First-principles data

(0001) surface of AlN with three fluorine atoms for every four outermost aluminum atoms, Ti atom (bonded to 4 Cl, and to 2 F of the surface) of intact adsorbed TiCl4, adsorbate coverage of 1.00 per nm² by r2SCAN ΔSCF on r2SCAN+rVV10 geometries (remark: not checked against measurements; the slab has an unscreened polarization field; a bond of the surface opens; less sure, as electrons probably drifted into a level that the hole pulls down; less sure for a transition metal in a compound) → Ti 2p3/2 BE shift from Ti with 4 bonded Cl neighbors in TiCl4 vapor -0.04 eV, final-state effect on the Ti 2p3/2 core-electron binding energy shift from Ti bonded to 4 Cl in gaseous TiCl4 -1.37 eV